Simulation summary

RhCrP in Pnma; r2SCAN meta-GGA; mean Bader charge (Cr) 1.00 e; mean Bader charge (Rh) -0.42 e; mean Bader charge (P) -0.58 e
Ga₂Nb₂Y in I4/mmm; r2SCAN meta-GGA; electrons per atom (filled shells, Ga 4p) 2.3; band centre from the Fermi level (filled shells, Ga 4p) -2.06 eV
Rb2Ba3US6 in C2/m; HSE06 hybrid DFT; calculated band gap 2.8 eV
PaCsP₂ in R3̄m; r²SCAN+rVV10 shifted to the HSE06 gap; refractive index at long wavelengths 2.97; electronic permittivity 8.84; refractive index at 589 nm 4.23; birefringence at long wavelengths 0.531; birefringence at 589 nm 1.294; onset of direct absorption at 1 per μm 2.07 eV
BaPt2Ga2 in Fddd; r2SCAN meta-GGA; mean interband ε2 from 800 to 2500 nm 33
vysotskite (PdS) in P4₂/m; r2SCAN meta-GGA; mean electron mass 0.43 electron masses
SnIr2S5 in P2/m; r²SCAN+rVV10; mean electron mass 1.40 electron masses
RhYSi₂ in Cmcm; r2SCAN meta-GGA; states at the Fermi level 0.43 per eV per atom
Sn₂PdIrLa in P2₁/m; r2SCAN meta-GGA; elastic constant (C11) 165 GPa; elastic constant (C12) 80.3 GPa; elastic constant (C13) 114 GPa; elastic constant (C22) 156 GPa; elastic constant (C23) 106 GPa; elastic constant (C33) 142 GPa
K2Ac2Hf3O10 in I4/mmm; r2SCAN meta-GGA; calculated band gap 4.3 eV
Ca2Ir3Ga5 in Ibam; r2SCAN meta-GGA (remark: metallic, and in good metals electrons carry most of the heat); bulk over shear modulus 2.52; longitudinal sound speed 4.45 km/s; transverse sound speed 2.27 km/s; mean sound speed 2.54 km/s; Debye temperature 288 K; minimum lattice thermal conductivity 0.73 W/(m K)
Nb4VMo3 in Pmmm; r2SCAN meta-GGA; nearest neighbours (Nb–Mo) 2.75 Å; nearest neighbours (Nb–V) 2.78 Å
FeMo₂O₁₀ in P1̄; r²SCAN+rVV10; elastic constant (C45) 6.0 GPa; elastic constant (C46) 5.4 GPa; elastic constant (C56) 0.7 GPa
Hf₂Na₆O₇ in P1̄; r2SCAN meta-GGA; energy of formation -2.5 eV per atom
VPbO₃Cl in Pnma; r²SCAN+rVV10; field gradient Vzz (Cl) -3.80 ×10²¹ V/m²; field gradient's asymmetry (Cl) 0.74; quadrupole coupling size (Cl) 7.52 MHz; highest NQR line (Cl) 4.09 MHz
C₁₆H₁₈ClNO₂S in P1̄; r²SCAN+rVV10; electrons per atom (filled shells, N 2p) 3.8; band centre from the valence band top (filled shells, N 2p) -5.26 eV; electrons per atom (filled shells, S 3p) 2.7; band centre from the valence band top (filled shells, S 3p) -4.93 eV; electrons per atom (filled shells, Cl 3p) 5.1; band centre from the valence band top (filled shells, Cl 3p) -2.98 eV